Simulation summary

Formula, Space group, Case, Functional, Remark, Result, measured
ordered Sn0.25Ge0.75, I-42d, -, PBEsol, -, average volume per atom 20.5 Å³ per atom, -
B4C4CaPb, I422, -, HSE06, doubtful: it includes the strain energy of another functional's geometry, "E_mix (ref. CaB2C2 and PbB2C2, both I4/mcm) 15.87 meV/atom", -
AgCuAl2, P4mm, "(110) surface, 5.9 Å film", PET-OMat-S (machine-learned potential), -, surface energy per unit area 0.99 J/m^2, -
ordered AlP0.4As0.6, I-4m2, "(100) surface, film thickness 5.9 Å", r2SCAN, -, ionization potential 5.66 eV, -
copper germanide (Cu3Ge), P-6m2, "Al on the Ge site, on 1 of 9 sublattice sites", PBEsol, -, density of states within about 0.4 eV of the Fermi energy 0.330 states/eV per atom, -
rock-salt TiN, Fm-3m, "(001) surface, 14.7 Å film", PBE, -, work function φ 2.83 eV, TiN (Fm-3m): work function = 3.75 eV
bismuth telluride (Bi2Te3), R-3m, "two-dimensional crystal, 1L nanosheet", PBE+D3(BJ), -, energy of cleavage 0.45 J/m^2, -
Cl6Rb2Sb, Fm-3m, "(111) surface, film thickness 5.8 Å", r2SCAN, -, density of states within about 0.2 eV of the Fermi energy 0.397 states/eV per atom, -
C3N6Na5, Im-3m, "neutral vacancy on the Na sublattice (site 2 of 2), 28-atom supercell, elemental reference states", r2SCAN, doubtful: it includes the strain energy of another functional's geometry, formation energy 3.80 eV, -
Ge3Ni4Pt4Si5, Pm, -, MACE-MPA-0 (machine-learned potential), -, heat of formation -0.50 eV per atom, -
rhenium trioxide (ReO3), P6322, "vanadium on the Re site, (0001)-oriented, in-plane biaxial strain of +1.5%, 1 of 6 sites doped", PBEsol, -, density of states within about 0.4 eV of the Fermi energy 0.264 states/eV per atom, -
1T-tin disulfide, -, "two-dimensional crystal, 4 layers thick", PBEsol+SOC, -, theoretical energy gap 1.32 eV, SnS2 (P-3m1): band gap = 2.27 eV (monolayer)
Cs2F3H3Mn, Fmm2, -, PBEsol, -, heat of formation -1.47 eV per atom, -
thorium digermanide (ThGe2), Cmmm, "(100) surface, film thickness 8.0 Å", r2SCAN+D3(BJ)-ATM, doubtful: it includes the strain energy of another functional's geometry, surface energy per unit area 1.26 J/m^2, -
Ta2Se5, Pmmn, "sheet, 1 layer", PBE, -, electron affinity χ 5.32 eV, -
ordered Mg0.5Zn0.5O, P3m1, "Mn on the Zn site, (0001)-oriented, in-plane biaxial strain of +3%, 1 of 9 sites doped", PBEsol, -, cell spin magnetic moment 5.001 Bohr magnetons; largest atomic spin magnetic moment 4.312 Bohr magnetons, -
AlGaNP, R3m, -, r2SCAN, -, average volume per atom 15.3 Å³ per atom, -
hafnium nitride (HfN), P63/mmc, "(10-10) surface, film thickness 5.5 Å", PBE, -, surface energy per unit area 1.94 J/m^2, -
GeHf2O8Si, P-1, -, PBEsol, -, average volume per atom 10.3 Å³ per atom, -
Mg2O12PbS3, P63/m, -, PBE, -, hole effective mass m_h* harmonically averaged over directions 2.876 m_0, -
titanium orthosilicate (TiSiO4), P2, -, MACE-MPA-0+D3(BJ) (machine-learned potential), -, heat of formation -3.04 eV per atom, -
CuIr2, I4/mcm, "(101) surface, film thickness 8.8 Å", RPBE, doubtful: it includes the strain energy of another functional's geometry, surface energy per unit area 0.73 J/m^2, -
HfSi4Ta2Zr, Pmm2, "+2% in-plane biaxial strain, (001)-oriented (hexagonal parent {10-10})", PBE, -, density of states within about 0.4 eV of the Fermi energy 0.459 states/eV per atom, -
ordered AlAs0.4Sb0.6, I-4m2, "(100) surface, film thickness 4.2 Å", HSE06, -, ionization potential 5.54 eV, -